monoclinic Na2FeF5 [C2/c, no. 15]
functional: r2SCAN+U
hull distance: 11 meV/atom
mass density: 3.08 g/cm^3

Na4SiSe4 [Pnma]
functional: hybrid DFT (HSE06)
calculated minimum direct energy gap: 3.24 eV
calculated band gap with SOC: 3.23 eV

tetragonal RaEuCl4 [P4/mmm, no. 123]
functional: hybrid DFT (HSE06)
calculated E_gap: 3.46 eV

samsonite (Ag4MnSb2S6)
functional: DFT (r2SCAN)
conduction-band density-of-states effective mass: 2.0 m0
Nc at 300 K: 6.8e+19 cm^-3
energy separation to the next conduction band of the same spin: 0.09 eV
mh*: 2.3 m0
valence-band density-of-states effective mass: 3.9 m0
effective density of states in the valence band at 300 K: 1.9e+20 cm^-3

Hf4SbAsP2 [P-6m2]
functional: DFT (r2SCAN)
volume-normalised absorption cross-section of a small spherical particle in water over 400–700 nm: 14 μm²/μm³
volume-normalised absorption cross-section of a small spherical particle in water over 700–1350 nm: 5.3 μm²/μm³

triclinic Li2ZnGeBr6 [P1, no. 1]
functional: hybrid DFT (HSE06)
calculated minimum direct energy gap: 4.19 eV
calculated band gap with SOC: 3.92 eV

Ca3PtIn3Ge2 [P-62m]
functional: DFT (r2SCAN)
Pt 5d orbital occupancy per atom: 9.1
band center ε_5d − EF of occupied Pt states: -3.09 eV
In 5s orbital occupancy per atom: 1.2
band center ε_5s − EF of occupied In states: -5.78 eV
In 5p orbital occupancy per atom: 2.3
band center ε_5p − EF of occupied In states: -3.01 eV

orthorhombic ScMgSn3 [Pbcm, no. 57]
functional: DFT (r2SCAN)
atomic volume: 23.7 Å^3/atom

monoclinic Na2ZnPtO4 [P2/m, no. 10]
functional: DFT (r2SCAN)
nearest-neighbour Pt–O distance: 2.04 Å
nearest-neighbour Zn–O distance: 2.11 Å
nearest-neighbour Na–O distance: 2.31 Å

rhombohedral YAlS3 [R-3, no. 148]
functional: DFT (r2SCAN)
nearest-neighbour Al–S distance: 2.42 Å
nearest-neighbour Y–S distance: 2.68 Å

Zr4AlSnN2 [P-6m2]
functional: DFT (r2SCAN)
bulk modulus B0: 151 GPa

monoclinic La6GeAs5 [C2/m, no. 12]
functional: r2SCAN+rVV10
atomic volume: 29.6 Å^3/atom

2H-molybdenum diselenide
functional: r2SCAN+rVV10 shifted to the HSE06 gap
calculated E_onset − Eg: 0.43 eV
direct absorption edge (α = 10 μm⁻¹): 1.97 eV
direct absorption coefficient at 589 nm: 14 per μm
ideal solar cell efficiency for a 0.5 μm thick absorber with direct absorption only: 18.8 %

Ta2VRu [Fm-3m]
functional: DFT (r2SCAN)
magnetic moment per atom: 0.21 μB per atom

orthorhombic ScAgGe [Pnma, no. 62]
functional: DFT (r2SCAN)
Sc 3d PDOS at EF (states/eV/Sc atom): 0.24
Ag 4d PDOS at EF (states/eV/Ag atom): 0.016
Ge 4s PDOS at EF (states/eV/Ge atom): 0.003
Ge 4p PDOS at EF (states/eV/Ge atom): 0.026

monoclinic Ti6OS2 [C2/m, no. 12]
functional: DFT (r2SCAN)
CIE L*: 80
color coordinate a*: 0.00
CIELAB b*: 1
chroma C*: 1

CsAuBr6 [P-1]
functional: hybrid DFT (HSE06)
calculated E_gap: 2.10 eV

trigonal CoC6N6H3 (hydrogen hexacyanocobaltate(III)) [P-31m, no. 162]
functional: r2SCAN + SOC
magnitude of the valence-band spin splitting: 0.00 meV
k-linear spin-splitting coefficient of the valence band: 0.00 eV Å
conduction-band spin splitting: 0.00 meV
spin-splitting coefficient αCB: 0.00 eV Å

tetragonal Cs2CrIF6 [I4/mmm, no. 139]
functional: r2SCAN+U
site-resolved magnetic moment (Cr): 2.37 μB

Ag3I2Cl [P3m1]
functional: r2SCAN+rVV10
Ag 4d orbital occupancy per atom: 9.9
barycentre of the filled part of the Ag 4d band referenced to the valence band edge Ev: -2.96 eV
I 5p orbital occupancy per atom: 5.5
barycentre of the filled part of the I 5p band referenced to the valence band edge Ev: -2.66 eV
Cl 3p orbital occupancy per atom: 5.6
barycentre of the filled part of the Cl 3p band referenced to the valence band edge Ev: -3.77 eV

YScMn2Si2C [Cm]
functional: DFT (r2SCAN)
Y 4d PDOS at EF (states/eV/Y atom): 0.39
Sc 3d PDOS at EF (states/eV/Sc atom): 0.51
Mn 3d PDOS at EF (states/eV/Mn atom): 0.80
Si 3p PDOS at EF (states/eV/Si atom): 0.22
C 2p PDOS at EF (states/eV/C atom): 0.088

triclinic Na8CmO6 [P-1, no. 2]
functional: r2SCAN shifted to the HSE06 gap
static refractive index n(0): 1.87
electronic contribution to the dielectric constant: 3.49
n(589 nm): 1.46
double refraction at long wavelengths: 0.177
589 nm birefringence: 0.372
direct absorption edge (α = 1 μm⁻¹): 1.60 eV

cubic Cr3B7O13I boracite
functional: r2SCAN+U
largest sphere-integrated spin magnetic moment: 3.15 μB
mean spin-splitting energy over the uppermost 1 eV of the occupied bands: 0.000 eV
avg. spin splitting (CBM to CBM + 1 eV): 0.00 eV
energy by which the best altermagnetic configuration is favored over the best non-altermagnetic one: 9.9 meV per magnetic atom

monoclinic BiInS2 [C2/m, no. 12]
functional: r2SCAN+rVV10
remark: metallic, and in good metals electrons carry most of the heat
Pugh's ductility index (B/G): 3.36
longitudinal wave velocity: 3.36 km/s
S-wave velocity VS: 1.55 km/s
average sound speed v_avg: 1.75 km/s
T_Debye: 174 K
minimum lattice thermal conductivity: 0.40 W/m-K

Ta6O [C2/m]
functional: DFT (r2SCAN)
ΔHf: -0.62 eV per atom

triclinic Rb2Cr2UO10 [P-1, no. 2]
functional: DFT (r2SCAN)
hull distance: 0.0 meV/atom
cohesive energy: 5.20 eV per atom
mass density: 4.14 g/cm^3
ΔEf with SOC: -2.385 eV per atom

hexagonal Hf3Ni2CuAl3 [P-62m, no. 189]
functional: DFT (r2SCAN)
reflectivity for light of wavelength 450 nm: 60 %
reflectivity for light of wavelength 550 nm: 58 %
reflectivity for light of wavelength 633 nm: 57 %
reflectivity for light of wavelength 650 nm: 57 %

CaAu3Al3 [P21/m]
functional: DFT (r2SCAN)
reflectivity for light of wavelength 450 nm: 57 %
reflectivity for light of wavelength 550 nm: 62 %
reflectivity for light of wavelength 633 nm: 67 %
reflectivity for light of wavelength 650 nm: 68 %

monoclinic Bi2RhS4Cl [C2/m, no. 12]
functional: r2SCAN+rVV10
ΔHf: -0.62 eV per atom

monoclinic Rb3IrF7 [Cm, no. 8]
functional: DFT (r2SCAN)
mean atoms-in-molecules (AIM) basin volume for Rb: 26.3 Å3
mean atoms-in-molecules (AIM) basin volume for Ir: 12.2 Å3
mean atoms-in-molecules (AIM) basin volume for F: 15.9 Å3

monoclinic AgPdF4 [P2_1/c, no. 14]
functional: DFT (r2SCAN)
pressure derivative of the band gap: -14.8 meV/GPa
calculated change in band gap per unit volumetric strain: 0.81 eV
calculated derivative of the smallest direct gap with respect to ln V: 0.81 eV
logarithmic volume derivative of the magnetic moment: -0.45
bulk modulus: 54.4 GPa

tetragonal CaWO4 (calcium tungstate) [I4_1/amd, no. 141]
functional: hybrid DFT (HSE06)
calculated E_gap: 6.03 eV